We ran HSE06+D3 on Bi<sub>2</sub>SrO<sub>4</sub> (C2/m, no. 12) and found that its highest vibration at Γ, without the longitudinal shift, in HSE06 is 701 cm⁻¹, its share of the strongest infrared line in the strength of all, in HSE06 is 30 %, its strength of the strongest infrared line in HSE06 is 1714 km/mol per formula unit, its strength per volume of all the infrared lines in HSE06 is 47.82 km/mol per Å³ and its frequency of the strongest infrared line in HSE06 is 220 cm⁻¹.